DFT results

HSE06 predicts that Cs2Sr2AsSb (P4mm, tetragonal) has a calculated band gap E_g of 1.89 eV. LDA predicts that Bi2AsS2 (C2/m, monoclinic) (remark: doubtful: it includes the strain energy of another functional's geometry) has a formation energy per atom of -0.27 eV per atom. rVV10 gives TaNbTe4 (R3m) a single-crystal elastic constant C33 of 46.99 GPa, a single-crystal elastic constant C44 of 16.45 GPa and a ν_VRH of 0.245. PBEsol predicts that MnGaSn intermetallic (I4/mmm, tetragonal) (ferromagnetic (001) planes stacked antiferromagnetically) has a DOS near E_F (about ±0.4 eV) of 0.726 states/eV per atom, a largest atomic spin magnetic moment of 1.790 Bohr magnetons and a ΔE vs. FM start of 18.00 meV per Mn atom. HSE06 gives Ba4TeSI2 (Imma, orthorhombic) a DOS near E_F (about ±0.4 eV) of 0.396 states/eV per atom. PET-OMat-S (machine-learned potential) predicts that V6CrGe (vanadium chromium germanide) (P-3, trigonal) has a formation energy per atom of -0.20 eV per atom. GW (G0W0 from r2SCAN) gives MgMnBr6 (magnesium manganese bromide) (P312, trigonal) a calculated band gap E_g of 1.44 eV. HSE06+D3(BJ) predicts that C10H4Br4N2 (Cc) (at 4 GPa) has an effective mass of electrons of 2.08 m_0. MACE-MPA-0 (machine-learned potential) gives Ta2MoPt intermetallic (P4/mmm, tetragonal) a volume of 16.8 Å3/atom. r2SCAN gives Mn3Fe9Co2Ni intermetallic (Cm, monoclinic) (remark: doubtful) a volume of 12.3 Å3/atom. r2SCAN gives ordered Hf0.2Ti0.8N (Immm, orthorhombic) (under uniaxial strain of +0.5% in the [010] direction) a maximum first-shell bond length around titanium of 2.200 Å and a strain averaged over the two transverse directions of -0.091 %. LDA predicts that CuAg5Sn2 intermetallic (Pm, monoclinic) (under uniaxial strain of -1.5% in the [001] direction) has a DOS near E_F (about ±0.2 eV) of 0.273 states/eV per atom. HSE06 gives InBAsSb (P4/mmm, tetragonal) a calculated band gap E_g of 0.00 eV. SCAN+rVV10 gives MnCo7 (P-6m2) a DOS near E_F (about ±0.2 eV) of 0.891 states/eV per atom, a spin polarization near E_F of -63.27 % and a largest atomic spin magnetic moment of 3.153 Bohr magnetons. HSEsol predicts that BaCa3Zn2N2As2 (Pm, monoclinic) has a strong optical absorption onset E_onset at 10 μm⁻¹ of 2.361 eV, a reflectance at 589 nm of 30.17 %, an index of refraction n for 589 nm light of 3.428, an imaginary part of the refractive index at 589 nm of 0.169, an index of refraction n for 193 nm light of 1.758 and an imaginary part of the refractive index at 193 nm of 1.811. HSE06 predicts that Cu2TiSe2Te (Imm2) (remark: doubtful: it includes the strain energy of another functional's geometry) has a formation energy per atom of -0.58 eV per atom.